{"compound": "elementary step CH3CH2I* → C2H5* + I* on Ir(111) precovered with 1.9 cyclopentadienyl groups per nm²", "system": "1.61 nm² of surface per periodic cell", "method": "harmonic transition-state theory on r2SCAN+rVV10//rev-vdW-DF2", "remark": "the same calculation in rev-vdW-DF2 missed its lab check on clean surfaces' barriers; the layer has a lower arrangement that the search missed; further bonds break past the saddle", "log₁₀ of the forward rate constant kf (s⁻¹) at 200 °C": 11.0, "log₁₀ of the forward rate constant kf (s⁻¹) at 300 °C": 11.3, "log₁₀ of the forward rate constant kf (s⁻¹) at 400 °C": 11.6, "log₁₀(k_−1/s⁻¹), reverse step, per site with θ = 1 for each reacting adsorbate, T = 300 °C": -2.2}
{"compound": "the reaction CH3OH* → CH3O* + H* on Ru(0001) precovered with 3.1 Me-amd per nm²", "system": "1.59 nm² cell, Me-amd: N,N'-dimethylacetamidinate", "method": "harmonic transition-state theory on r2SCAN+rVV10//rev-vdW-DF2", "remark": "the same calculation in rev-vdW-DF2 missed its lab check on clean surfaces' barriers", "log₁₀ of the forward rate constant kf (s⁻¹) at 200 °C": 6.9, "log₁₀ of the forward rate constant kf (s⁻¹) at 300 °C": 7.5, "log₁₀ of the forward rate constant kf (s⁻¹) at 400 °C": 8.0, "log₁₀(k_−1/s⁻¹), reverse step, per site with θ = 1 for each reacting adsorbate, T = 300 °C": 2.8, "common logarithm of the reaction probability per surface collision from the gas phase at 300 °C, layer blocking not included": -5.0}